With r²SCAN+rVV10, we obtain for InLa₃Te₆ [P2₁2₁2] a density-of-states mass of the electrons of 0.77 mₑ, a density-of-states mass of the holes of 1.55 mₑ, an electrons' least distance to the next band, among the states near their edge of 0.00 eV, an electron mass in the lightest direction of 0.28 mₑ, an electron mass in the heaviest direction of 2.60 mₑ and a distance from the electrons' edge to the other spin's of 0.00 eV.

Calculations on N₄WZn₃ [Pmn2₁] with r²SCAN, without spin-orbit coupling, at 300 K yield a density-of-states mass of the electrons of 1.29 mₑ and a density-of-states mass of the holes of 1.46 mₑ.

With DFT-r2SCAN, we obtain for GeLi₂S₄Sn [I4̄2m] a density-of-states mass of the electrons of 1.83 mₑ, a density-of-states mass of the holes of 2.56 mₑ, an electrons' least distance to the next band, among the states near their edge of 0.38 eV, an electron mass in the lightest direction of 0.30 mₑ, an electron mass in the heaviest direction of 0.91 mₑ and a distance from the electrons' edge to the other spin's of 0.00 eV.

With r²SCAN+rVV10, we obtain for BaO₄Sn₃ [P6̄2c] a density-of-states mass of the electrons of 0.79 mₑ, a density-of-states mass of the holes of 1.88 mₑ, an electrons' least distance to the next band, among the states near their edge of 0.00 eV, an electron mass in the lightest direction of 0.74 mₑ, an electron mass in the heaviest direction of 0.77 mₑ and a distance from the electrons' edge to the other spin's of 0.00 eV.